When Sc3Sb2Te [Immm, orthorhombic] is calculated with r2SCAN, the mean atomic volume is 25 Å³ per atom.
When TiNbZn2 [P4/mmm] (-1% uniaxial strain along [100]) is calculated with HSE12, the lowest optical phonon frequency at Γ (imaginary shown as negative) is 166.8 1/cm.